Within r²SCAN, Br substituting for Te (site 1 of 2) in Sc4SnSbTe2 (P2/m) (25% Br) is found to have an electronic density of states near the Fermi level (within about 0.4 eV) of 0.458 states/eV per atom.

MnPt2Cu6 (C2/m, no. 12) was studied in BEEF-vdW (remark: not the ground state), where its magnetic moment per atom equals 0.43 Bohr magnetons per atom.

ScPd7Ge2 (I4/mmm, no. 139) was studied in PBEsol, where its electronic density of states near the Fermi level (within about 0.2 eV) equals 0.331 states/eV per atom, its Voigt–Reuss–Hill shear modulus equals 55.75 GPa, its Young's modulus E in the Hill approximation equals 150.5 GPa, its elastic constant C11 equals 230.4 GPa, its elastic constant C12 equals 144.9 GPa and its elastic constant C13 equals 127.8 GPa.

Substitutional bismuth on the tellurium site (Bi_Te) (site 1 of 3) in a sheet of V2Te3 (16.7% Bi) was studied in optB88-vdW, where its electronic density of states near the Fermi level (within about 0.4 eV) equals 0.634 states/eV per atom.

The (10-10) surface of magnesium carbodiimide (MgCN2) (R-3m, no. 166) (7.5 Å film) was studied in HSE06, where its conduction band minimum below the vacuum level equals 3.55 eV.

A neutral Bi-on-Sc antisite (site 2 of 3) in Sc5BiTe4 (Immm) (30-atom cell) was studied in optB86b-vdW, where its electronic density of states near the Fermi level (within about 0.4 eV) equals 0.719 states/eV per atom.

The (010) surface of BeCdSe2 (Pmc2_1, no. 26) (13.9 Å film) was studied in SCAN+rVV10, where its conduction band minimum below the vacuum level equals 3.56 eV.

Zn substituting for In (site 1 of 2) in In2Al5As7 (R3m) (1 in 6) was studied in PBEsol (remark: doubtful: it relaxed to a cell whose proportions differ from the given one's by over 8%), where its M_tot per cell equals 0.175 μB and its maximum site-projected spin moment equals 0.025 μB.

Substitutional mercury on the gold site (HgAu) in TiAu2Cu (P4/mmm, no. 123) (1 in 16) was studied in PBEsol, where its substitutional energy equals 0.50 eV.

Within vdW-DF2, AlInSe2 (Cm, no. 8) is found to have an average volume per atom of 30.5 Å³ per atom.

A neutral aluminum antisite on the gallium site (AlGa) (site 5 of 5) in Ga7AlN6P2 (Pm, no. 6) (32-atom cell, from the pure elements) was studied in PBEsol, where its defect formation energy equals -1.32 eV.

Within r²SCAN, a neutral arsenic-site vacancy (VAs) (next to 1 B) in Ga2B4As3Sb3 (P3m1, no. 156) (36-atom cell, from the pure elements) is found to have a defect formation energy of 2.70 eV.

Within HISS+SOC, WAl3 (C2/m, no. 12) is found to have an electronic density of states near the Fermi level (within about 0.4 eV) of 0.119 states/eV per atom.

Within PBEsol, substitutional palladium on the nickel site (PdNi) (11-fold site) in dinickel germanide (Ni2Ge) (P6_3/mmc, no. 194) (1 in 24) is found to have a substitutional energy of 0.32 eV.

Substitutional selenium on the oxygen site (SeO) in Ba2YAuO6 (Fm-3m, no. 225) (1 in 24) was studied in PBEsol, where its calculated largest gap near EF equals 0.894 eV and its calculated energy of the lowest unoccupied state relative to the highest occupied state equals 0.894 eV.

RbNdO2 (R-3m) was studied in HSE06, where its magnetic moment per atom equals 0.75 Bohr magnetons per atom.